DFT results

clean CoSi2(111) surface with Si–Co–Si trilayer termination, N atom (bonded to H and 2 C, and to Si of the surface) of intact adsorbed HNMe2, adsorbed at an areal density of 0.91/nm² by r2SCAN ΔSCF on r2SCAN+rVV10 geometries (remark: not checked against measurements) -> core-level N 1s binding-energy shift (relative to N bonded to H and 2 C in gaseous HNMe2, after adding the adsorbate-free surface's work function) 1.17 eV, initial-state part of the N 1s shift (relative to N bonded to H and 2 C in gaseous HNMe2, after adding the adsorbate-free surface's work function) 4.13 eV, final-state (screening) part of the N 1s shift (relative to N bonded to H and 2 C in gaseous HNMe2, after adding the adsorbate-free surface's work function) -2.96 eV
β-Ga2O3 (C2/m), nitrogen–vacancy complex (N_O–Vac_O), charge +1, on the Ga site with 4 O at 1.84 to 1.87 Å, the O site with 4 Ga at 1.87 to 2.08 Å and the O site with 4 Ga at 1.87 to 2.08 Å, atom: N with 4 Ga at 1.89 to 2.02 Å, part of the defect by PBEsol ΔSCF on r2SCAN geometries (remark: such values missed their lab check) -> N 1s core-level shift with respect to N_O in the -1 charge state 1.17 eV
Ru(0001)-(2×2) with 0.25 ML of O in hcp sites, N atom (in C2H6N; bonded to 2 C, and to 2 Ru of the surface) of the adsorbed product of the step Hf(NMe2)4 → Hf(NMe2)3* + NMe2*, adsorbed at an areal density of 0.99/nm² by PBEsol ΔSCF on r2SCAN+rVV10 geometries (remark: not checked against measurements; the product may have lower forms) -> N 1s core-level shift relative to N bonded to 2 C and Hf in gas-phase Hf(NMe2)4 (adsorbate-free surface's work function added) 0.99 eV
α-cristobalite SiO2 (101) with silanol number αOH = 4.9 nm⁻² (single silanols), N atom (in C6H19AlN3; bonded to 2 C and Al; accepting an H bond from O) of reacted Al(NMe2)3 (turned into C6H19AlN3 (with H from the slab, on O)), adsorbed at an areal density of 0.61/nm² by HSE06 ΔSCF on r2SCAN+rVV10 geometries (remark: not checked against measurements; other products may be lower) -> N 1s core-electron binding energy shift (ΔCEBE) from N bonded to 2 C and Al in an isolated Al(NMe2)3 molecule 0.47 eV
wurtzite GaN (P63mc), Sn on Ga's site next to a vacancy of Ga, charge -2, atom: N with 2 Ga at 1.87 Å and 1 Sn at 1.96 Å, 2.0 Å from the defect by r2SCAN ΔSCF (remark: such values missed their lab check) -> N 1s binding energy shift with respect to the pristine bulk -1.62 eV, initial-state term of ΔEB(N 1s) (defective minus perfect crystal) -1.60 eV, final-state relaxation contribution to the N 1s BE shift from the perfect-lattice value -0.02 eV
atomistic model 2 of a layer of SiO2 on top of Si3N4, N atom (bonded to 3 Si at 1.70 to 1.84 Å; 1.7 Å from the defect's centre; 1.3 Å into the amorphous Si3N4 from the interface) at a Si dangling bond (backed by three N) (charge +1; 2.5 Å into the amorphous Si3N4 from the interface) in a stack by r2SCAN ΔSCF on HSE06 geometries (remark: atoms' shifts narrowly missed their lab check; one small model of the interface) -> N 1s core-level shift relative to the same atom in the defect-free structure 1.38 eV
Mo(110) surface with a 1/2 ML (2×1) oxygen overlayer in threefold sites, N atom (bonded to N and C, and to 2 Mo of the surface) of intact adsorbed benzotriazole, adsorbed at an areal density of 0.89/nm² by PBEsol ΔSCF on r2SCAN+rVV10 geometries (remark: not checked against measurements) -> core-level N 1s binding-energy shift (relative to N bonded to N and C in gaseous benzotriazole, after adding the adsorbate-free surface's work function) -0.24 eV
β-Si3N4(0001) with 6.0 NH2 and 6.0 NH per nm², N atom (in C7H14HfN3; bonded to 2 H, N and Hf; donating an H bond to N) of the adsorbed product of the step N-Hf(C5H5)(NMe2)2* + N2H4 → N-Hf(C5H5)(NMe2)(NHNH2)* + HNMe2 (earlier: HfCp(NMe2)3 binds at N-H and loses NMe2 as HNMe2), coverage 0.67 per nm² by HSE06 ΔSCF on r2SCAN+rVV10 geometries (remark: not checked against measurements; the product may have lower forms) -> N 1s core-electron binding energy shift (ΔCEBE) relative to N bound to 2 H and N in an isolated N2H4 molecule -1.31 eV